Crystal & Space group & Theory & Result \\
\hline
Rh$_3$RuLa$_2$Si$_4$ & P$\bar{4}$m2 & DFT-r2SCAN & mean atomic volume 17.7 Å³ per atom \\
GaY$_6$Te$_3$S$_2$ & C2/m & r²SCAN+rVV10 & CIELAB lightness 63; redness (a*) 3; CIE b* 5; C* 5 \\
Y4SnTe2S & Imma & r²SCAN+rVV10 & mean atomic volume 27.3 Å³ per atom \\
In$_5$Ni$_4$La$_2$ & Fmmm & DFT-r2SCAN & resistivity × MFP, worst axis 20.5 ×10⁻¹⁶ Ω m² \\